We ran HSE06 on wurtzite-structure Zn0.67Mg0.33O with 4.17% of its cation sites occupied by Ca (fully relaxed, single Zn30Mg16Ca2O48 SQS, single domain) (remark: the same calculation in r2SCAN+rVV10 missed its lab check) and found that its piezoelectric charge coefficient (d33) is 14.9 pm/V, its piezoelectric charge coefficient (d31) is -6.6 pm/V, its piezoelectric charge coefficient (d15) is -9.0 pm/V and its piezoelectric strain coefficient d33,f of a laterally clamped film, along c is 7.70 pm/V.

When L12 Pd3Sc (Pm-3m, No. 221) is calculated with PBEsol (remark: not checked against measurements), the Sharvin conductance per unit area through the (001) plane is 0.614 ×10¹⁵ S/m², the Sharvin conductance per unit area through the (110) plane is 0.672 ×10¹⁵ S/m², the Sharvin conductance per unit area through the (111) plane is 0.707 ×10¹⁵ S/m² and the ⟨G/A⟩ in the ballistic limit, averaged over all plane normals is 0.670 ×10¹⁵ S/m².

When wurtzite AlN with Lu on 41.7% of the cation sites (stress-free, one quasi-random Al28Lu20N48 cell, single domain) is calculated with r²SCAN+rVV10, the clamped-ion contribution to the piezoelectric constant e33 is -0.48 C m⁻², the internal-strain term of e33 is 2.78 C m⁻² and the unrelaxed-ion elastic constant C33 is 346 GPa.

When orthorhombic PtSn4 (Ccce, No. 68) (r2SCAN-relaxed structure, c < a < b) is calculated with LAK, the resistivity–mean free path product for transport along a, constant-λ approximation is 32.4 ×10⁻¹⁶ Ω m², the ρλ along the b axis at constant λ is 25.9 ×10⁻¹⁶ Ω m², the resistivity–mean free path product for transport along c, constant-λ approximation is 27.8 ×10⁻¹⁶ Ω m² and the ρλ product (constant mean free path, from the direction-averaged conductivity) is 28.4 ×10⁻¹⁶ Ω m².

When the gas-phase reaction InBr3(NH3) → InBr3 + NH3 is calculated with PBE0-D3(BJ), the In-L bond length in the reactant (L = leaving ligand, bound through N) is 2.295 angstrom, the summed Wiberg-Mayer bond order to the departing ligand is 0.38, the compliance-based force constant of the bond that breaks is 95 N/m, the QTAIM charge of the leaving ligand in the reactant is 0.14 e and the bond snapping energy (electronic, unrelaxed fragments) is 132 kJ mol⁻¹.

We ran r²SCAN+rVV10//rev-vdW-DF2 on the net reaction Mo(CO)6 → Mo + 6 CO (solid Mo, gas-phase Mo(CO)6 and CO) (remark: this method missed its lab check, putting depositions too far uphill) and found that its reaction energy (electronic) is 5.26 eV, its ΔG at 200 °C with each gas at 1 bar is 1.50 eV, its ΔG at 300 °C with each gas at 1 bar is 0.79 eV and its ΔG at 400 °C with each gas at 1 bar is 0.09 eV.

We ran r²SCAN+rVV10 on rev-vdW-DF2 geometries on an ordered monolayer of the carboxylic acid C5H10O2 (R-COOH → RCOO* + ½ H2, R = butyl) on bare (110)-oriented tantalum surface (remark: this kind of calculation missed its lab check; at one density or more, a carboxylate has bent over, and binds through its carbon too) and found that its packing density with the lowest energy per molecule among 3.72, 4.35 and 5.21 is 4.35 molecules/nm².

We ran ωB97M-V//ωB97X-D3(BJ) on the gas-phase reaction H2O + Si(OCH3)(OSiH3)3 → CH3OH + Si(OH)(OSiH3)3 (second reactant: a molecular model of a methoxy group; surface modeled: silica) (remark: not checked against measurements) and found that its molar reaction enthalpy ΔrH at T = 298 K is 5.6 kJ mol⁻¹, its Gibbs free energy of reaction at 100 °C and 1 bar is -0.8 kJ mol⁻¹, its Gibbs free energy of reaction at 200 °C and 1 bar is -3.1 kJ mol⁻¹, its Gibbs free energy of reaction at 300 °C and 1 bar is -5.4 kJ mol⁻¹ and its Gibbs free energy of reaction at 400 °C and 1 bar is -7.9 kJ mol⁻¹.

When Cu(acac)2 adsorbed on Al-terminated θ-CuAl2(001) precovered with 1.1 acac per nm² (1.83 nm² cell, acac: acetylacetonate) is calculated with rev-vdW-DF2 (remark: this method missed its lab check on clean surfaces; it may split as it lands), the adsorbate binding energy (negative = attractive) is -4.83 eV.

We ran r²SCAN on HSE06 geometries on a vacancy of O next to a vacancy of O in alpha-quartz SiO2 (P3221) (charge +1, spin 1/2, about C1 symmetry, nucleus: O with 2 Si at 1.61 to 1.64 Å, 3.35 Å from the atom with the most spin) (remark: this charge is never the stable one) and found that its CQ(¹⁷O) is -4.85 MHz and its local spin population from Voronoi analysis is 0.029 electrons.

When an adlayer of acac on Ni-terminated δ-Ni2Si(100) (axes b < a < c) (1.05 nm² cell, acac: acetylacetonate) is calculated with rev-vdW-DF2, the work function Φ at 1.0 nm⁻² is 4.38 eV, the mean Bader charge per adsorbate at 1.0 per nm² is -1.05 e, the work function Φ at 1.9 nm⁻² is 4.06 eV, the mean Bader charge per adsorbate at 1.9 per nm² is -1.06 e, the work function Φ at 2.9 nm⁻² is 3.46 eV and the mean Bader charge per adsorbate at 2.9 per nm² is -0.77 e.

We ran B2GP-PLYP-D3(BJ)//ωB97X-D3(BJ) on the electron-impact fragmentation of TaCl4(OCH2CF3) gas into the positive ion TaCl4⁺ and the negative ion OCH2CF3⁻ (remark: not checked against measurements) and found that its 0 K thermochemical threshold energy is 8.76 eV.